Simulation summary

Within GGA-PBEsol, the Cᵢ⁰ defect in PdNiSi₄ in R3̄m (24-site supercell, all Δμ = 0 relative to the elemental phases) is found to have an energy of formation of 2.59 eV. Within MACE-MPA-0 (machine-learned potential), the V_N⁰ defect (next to 2 Nb and 4 Ta) in TaNbN₂ in Pmm2 (32-site supercell, all Δμ = 0 relative to the elemental phases) is found to have an energy of formation of 3.48 eV. The V_P⁰ defect in B₆P in R3̄m (supercell size: 28 atoms, chemical potential limit: P-rich) was studied in SevenNet-l3i5 (machine-learned potential), where its energy of formation equals 5.96 eV. A neutral I vacancy in RbKBrI in P4/mmm (32-atom cell, from the pure elements) was studied in SCAN (remark: doubtful: it includes the strain energy of another functional's geometry), where its energy of formation equals 3.98 eV. Within DFT-LDA, the V_S⁰ defect in Hg₂STe in P6₃mc (32-site supercell, all Δμ = 0 relative to the elemental phases) (remark: doubtful: it includes the strain energy of another functional's geometry) is found to have an energy of formation of 1.77 eV. Within GGA-PBEsol, the Ir_Sc⁰ defect in LaScIr₄ in F4̄3m (24-site supercell, all Δμ = 0 relative to the elemental phases) is found to have an energy of formation of 3.94 eV. Within MACE-MPA-0+D3(BJ) (machine-learned potential), the V_Al⁰ defect (next to 4 As) in Al₃PAs₂ in P3m1 (24-site supercell, all Δμ = 0 relative to the elemental phases) is found to have an energy of formation of 3.82 eV. Within LAK, the Ta_Hf⁰ defect (next to 4 Hf and 10 Si) in Hf₃TaSi₈ in C222 (24-site supercell, all Δμ = 0 relative to the elemental phases) (remark: doubtful: it includes the strain energy of another functional's geometry) is found to have an energy of formation of 0.09 eV.